r²SCAN+rVV10 run on centrosymmetric orthorhombic (Pbcn) HfO2 with Al dopants on 6.25% and Nb dopants on 6.25% of the metal sites, εxx = εyy = -2% referred to the polar phase's (001) plane, this phase's own lowest-energy orientation, one SQS realization, Hf28Al2Nb2O64 finished: volume per cation = 35.48 Å³, mean in-plane stress (tensile positive) = -0.8 GPa
PBEsol on HSE06 geometries run on 2H-aluminum nitride, lithium substituting for aluminum neighboring carbon substituting for nitrogen, charge 0, spin 1/2, about Cs symmetry, nucleus: N with 4 Al at 1.88 to 1.92 Å, 3.3 Å from the atom with the most spin, mean of 2 alike (remark: this charge is never the stable one) finished: ¹⁴N isotropic hyperfine coupling constant = 3.37 MHz, axial part b of the ¹⁴N hyperfine interaction (A∥ = a_iso + 2b) = 1.93 MHz, integrated spin magnetization in the atom's Voronoi volume = 0.036 electrons
RPBE run on Ge at the coincidence interface of Ru(0001) with O-terminated α-quartz SiO2(0001), one solute atom per 0.82 nm², matched at 13:4 surface cells, rotated by 13.9°, SiO2 strained by -0.9% and -0.9% (remark: not checked against measurements; an idealized interface, with no sites tried inside the SiO2) finished: min E_seg vs. substitutional solute in bulk Ru (E_seg < 0: segregation favored) = -1.06 eV
r²SCAN ΔSCF run on amorphous In-Ga oxide (In:Ga = 2:1), In atom (neighbours O at 2.14, 2.14, 2.19, 2.20 and 2.39 Å; H at 1.78 Å; nearest metal In at 2.97 Å; 1.78 Å from the defect) at interstitial H (charge -1; as H on metal; nearest metals In at 1.8 Å, In at 1.9 Å, In at 2.9 Å, In at 3.0 Å and Ga at 3.7 Å) (remark: not checked against measurements; a learned potential made the glass; usually not the lowest form at this charge; without the cell's charged background, about 0.2 eV higher per unit of positive charge) finished: core-electron binding energy shift ΔCEBE of In 3d from the In mean in the defect-free film = -0.34 eV
BEEF-vdW on rescaled rev-vdW-DF2 geometries run on Si/Ti-terminated (131) surface of C54-type TiSi2 containing one Ta-on-Ti point defect 2.8 Å deep, axes chosen so that a < b < c (remark: the same calculation in rev-vdW-DF2 missed its lab check on pure metals) finished: formation energy of substitutional Ta on the Ti site (referenced to the elemental solids) = 0.17 eV, E_seg (vs. equivalent site 4.6 Å deep, negative when this site is preferred) = 0.00 eV
r2SCAN meta-GGA run on In-Ga-Zn oxide (amorphous, 5:1:3 metal atomic ratio), 11 non-hydroxyl O atoms (those within 4 Å of the defect) at interstitial H (charge +1; as a hydroxyl; nearest metals Zn at 2.3 Å, Zn at 2.4 Å, Zn at 2.6 Å, In at 2.8 Å and Zn at 3.0 Å) (remark: not checked against measurements; a learned potential made the glass; without the cell's charged background, about 0.2 eV higher per unit of positive charge) finished: site-averaged initial-state O 1s CLBE shift relative to the same sites without the defect = 0.15 eV
r2SCAN meta-GGA run on gallium zinc oxide (amorphous, 5 Ga per 1 Zn), O atom (bonded to 3 Ga; 3.24 Å from the defect) at an O vacancy with one H 2.1 Å away (charge -1; as H on metal; the missing O was bonded to 3 Ga; the metals nearest to the vacant site are Ga at 1.5 Å, Ga at 1.6 Å, Ga at 2.1 Å, Ga at 3.2 Å and Zn at 3.3 Å) (remark: such values missed their lab check; a learned potential made the glass; metals trap two of the electrons) finished: C_Q(¹⁷O) = 5.38 MHz, asymmetry ηQ of the quadrupole coupling tensor = 0.41
B3LYP-D4/C-PCM run on the fourth intermediate in the aqueous cleavage of the Si-O bond of SiF3-OGa(OH)2(H2O) (a cluster model of a silicate of Ga) by HF2⁻, 3 further explicit waters, etchant at 1 mol/L, associative path; at this point: adduct finished: length of the Si–O bond to the leaving group = 2.169 Å
r2SCAN meta-GGA run on amorphous In-Zn oxide (In:Zn = 2:1), O atom (bonded to 2 In and 2 Zn; to 3 In and 1 Zn without the defect; 1.80 Å from the defect) at an O vacancy (charge 0; the missing O was bonded to 1 In and 3 Zn; nearest metals Zn at 1.9 Å, In at 2.2 Å, Zn at 2.3 Å, Zn at 2.3 Å and In at 3.3 Å) (remark: not checked against measurements; a learned potential made the glass; includes a lasting rearrangement of the glass; with the core hole its sign may differ) finished: ΔEB(O 1s, initial state) with respect to the pristine-film O average = 0.39 eV, initial-state O 1s core-level binding energy shift relative to the same atom in the defect-free structure = 0.16 eV
r2SCAN meta-GGA run on indium zinc oxide (amorphous, 1 In per 3 Zn), O atom (neighbours Zn at 1.94 Å (which has 4 O), Zn at 1.99 Å (4 O), Zn at 2.06 Å (4 O), Zn at 2.07 Å (4 O); 3.94 Å from the defect) at an O vacancy (charge 0; the missing O was bonded to 4 Zn; nearest metals Zn at 1.2 Å, Zn at 1.5 Å, Zn at 2.6 Å, Zn at 3.0 Å and Zn at 3.0 Å) (remark: not checked against measurements; a learned potential made the glass; it may ionize in a larger cell; includes a lasting rearrangement of the glass; with the core hole its sign may differ) finished: ΔEB(O 1s, initial state) with respect to the pristine-film O average = 0.25 eV, initial-state O 1s core-level binding energy shift relative to the same atom in the defect-free structure = 0.53 eV
r2SCAN meta-GGA run on amorphous In-Ga-Zn oxide (In:Ga:Zn = 1:3:6), O atom (bonded to 1 Ga and 3 Zn; 3.77 Å from the defect) at interstitial H (charge +1; as a hydroxyl; nearest metals Ga at 2.4 Å, Ga at 2.5 Å, Zn at 2.8 Å, In at 3.4 Å and Zn at 3.5 Å) (remark: such values missed their lab check; a learned potential made the glass) finished: C_Q(¹⁷O) = 2.71 MHz, asymmetry ηQ of the quadrupole coupling tensor = 0.85
HSE06 band edges on the r²SCAN+rVV10 line-up run on a shorted capacitor of tetragonal (P4mm) PbZr0.5Ti0.5O3 (001) between Au(001) electrodes, 16 cation planes thick, ending in (Zr,Ti)O2 below and PbO above, ordered alloy, fcc Au strained to fit the film, abrupt single-domain model, polarized toward the top interface (remark: this method missed its lab check; sensitive to the k-mesh) finished: n-type SBH (polarization away from the interface) = 2.28 eV, electron Schottky barrier height with polarization pointing toward the interface = 1.18 eV, hole injection barrier at the electrode from which the polarization points away = 1.27 eV, Φp (P pointing toward the interface) = 2.37 eV